With HSE06, we obtain for a neutral Ba vacancy (site 2 of 2) in LiBa3Ru2O9 (P-3m1) (30-atom cell) a density of states within about 0.4 eV of the Fermi level of 0.402 states/eV per atom.

Calculations on a neutral Mg-on-Sn antisite (site 1 of 2) in CsRbMgSn (Amm2) (32-atom cell) with optB86b-vdW (remark: doubtful: the moment doesn't fit the electron count, so bands are partly filled on this k-mesh) yield a net spin moment of the cell of 1.476 μB and a largest spin moment on one atom of 0.069 μB.

With PBEsol, we obtain for Sc3Ga4AlAs8 (Pm) a mean electron effective mass of 0.08 electron masses.

With LDA, we obtain for the (010) surface of CaMgF4 (C2/c) (10.8 Å slab) an ionization potential of 9.63 eV.